Computed values

Formula & Space group & Functional & Formation energy [eV/atom] \\
\hline
Th2ReN3 & Immm & r²SCAN+rVV10 & -1.46 \\